* amorphous InGaZnO4 with a low mass density of 4.75 g cm⁻³, O atom (bonded to 2 In and 1 Zn; 2.41 Å from the defect) at an O vacancy holding two H (charge +2; as one H on metal and a hydroxyl; the missing O was bonded to 2 In and 1 Ga; nearest metals Ga at 1.7 Å, In at 2.0 Å, In at 2.3 Å, In at 3.6 Å and Zn at 4.6 Å): r²SCAN (remark: such values missed their lab check; a learned potential made the glass) oxygen-17 quadrupolar coupling C_Q 6.87 MHz, EFG asymmetry parameter η 0.19